Task: estimate the PBEsol (partly with r2SCAN force constants) + T-matrix and Boltzmann transport result for N on Sb's site in zinc-blende GaSb (F-43m) (neutral, 1e20 defects/cm³) (remark: the same calculation in r2SCAN missed its lab check; the host's gap nearly or wholly closes in this functional; sensitive to a small gap between the defect's levels).
Answer: phonon thermal conductivity degradation (T = 300 K) 37 % and increase in thermal resistivity at 300 K 20 m K/kW

Q: What does HSE06 (partly with r2SCAN force constants) + T-matrix and Boltzmann transport give for Sr at the In position (SrIn) in cubic indium phosphide (F-43m, no. 216) ([defect] = 1×10²⁰ cm⁻³, q = -1, ignoring scattering from mobile carriers) (remark: the same calculation in r2SCAN missed its lab check on dopants that give free carriers; the defect's scattering is probably a little low)?
A: The phonon thermal conductivity degradation (T = 300 K) is 67 % and the increase in thermal resistivity at 300 K is 28 m K/kW.

Task: estimate the HSE06 (partly with r2SCAN force constants) + T-matrix and Boltzmann transport result for Rh at the Si position (RhSi) in β-silicon nitride (P6_3/m, no. 176) (charge state +1, free-carrier scattering neglected, defect concentration 1 × 10²⁰ cm⁻³, directionally averaged) (remark: the same calculation in r2SCAN missed its lab check on dopants that give free carriers; the defect's scattering is probably a little low; may not be converged in the phonon mesh; this method makes the pure crystal's conductivity far too high; a defect's relative effect may be much too large).
Answer: phonon thermal conductivity degradation (T = 300 K) 69 %

Q: What does PBEsol (partly with r2SCAN force constants) + T-matrix and Boltzmann transport give for P in an interstitial position (P_i) in alpha-gallium nitride (defect conc. 1E20/cm³, zero charge, 1 unpaired e⁻, directional avg.) (remark: the same calculation in r2SCAN missed its lab check; leaves out scattering by the defect's spin or reorientation; from a small supercell, whose images affect the defect strongly)?
A: The phonon thermal conductivity degradation (T = 300 K) is 58 % and the increase in thermal resistivity at 300 K is 6.3 m K/kW.

Q: What does r2SCAN + T-matrix and Boltzmann transport give for B in an interstitial position (B_i) in zincblende gallium arsenide (F-43m, no. 216) ([defect] = 1×10²⁰ cm⁻³, q = -1, ignoring scattering from mobile carriers) (remark: this method missed its lab check on dopants that give free carriers; the defect's scattering is probably a little low)?
A: The phonon thermal conductivity degradation (T = 300 K) is 64 % and the increase in thermal resistivity at 300 K is 41 m K/kW.

Task: estimate the PBEsol (partly with r2SCAN force constants) + T-matrix and Boltzmann transport result for Cd at the Si position (CdSi) in 4H-silicon carbide (P6_3mc, no. 186) (4H phase, 1×10²⁰ defects/cm³ on Si h sites, +1 charge state, spin moment 3 μB each, excluding scattering by free carriers, isotropic average) (remark: the same calculation in r2SCAN missed its lab check on dopants that give free carriers; the defect's scattering is probably a little low; leaves out scattering by the defect's spin or reorientation; from a small supercell, whose images affect the defect strongly; sensitive to a small gap between the defect's levels).
Answer: phonon thermal conductivity degradation (T = 300 K) 66 % and increase in thermal resistivity at 300 K 4.5 m K/kW